Compound, System, Method, Remark, Result
rutile TiO2 with 1 Er for Ti and 1 F for O in 8 formula units, "lowest arrangement found, stress-free, space group Cm, the ideal rutile cell's axes a ≤ b, single domain at 0 K and fixed strain", PBEsol, the same calculation in r2SCAN+rVV10 missed its lab check; undoped rutile TiO2 comes out much too soft, mean static permittivity 74.9; static permittivity along a 75.1; static permittivity along b 75.1; static permittivity along c 74.6
P21/c monoclinic phase of HfO2 with Sc dopants at 6.25% of cation sites and charge-neutralizing O vacancies at 1.56% of sites, "epitaxially strained to the (001) plane of the polar phase at 0% biaxial strain, in its own lowest-energy orientation, single Hf30Sc2O63 SQS", PBEsol, not checked against measurements, "mean static permittivity (at fixed strain) 18.0; static permittivity normal to the film (at fixed strain, with its long axis along the film's normal and its twofold axis in the film's plane) 15.4; mean optical permittivity 4.94; lowest principal static permittivity (at fixed strain) 15.0; middle principal static permittivity (at fixed strain) 19.2; highest principal static permittivity (at fixed strain) 19.8"
anatase-type TiO2 with Ti-site co-doping by 1 Al and 1 V per 8 formula units, "energetically most favorable arrangement found, stress-free cell (P-42m), referred to ideal anatase axes with a ≤ b, mechanically clamped single-domain response at 0 K", LDA, the same calculation in r2SCAN+rVV10 missed its lab check; functionals disagree on whether it's polar, mean static permittivity 58.4; static permittivity along a 71.6; static permittivity along b 71.6; static permittivity along c 31.8
perovskite-type SrSnO3, "single-domain Pnma film, (001) epitaxy, isotropic in-plane strain +2%, pseudocubic b ≥ a, lattice vectors held fixed, 0 K", LDA, not checked against measurements, mean static permittivity 17.1; static permittivity normal to the film 16.0; static permittivity along a 17.7; static permittivity along b 17.7; static permittivity along c 16.0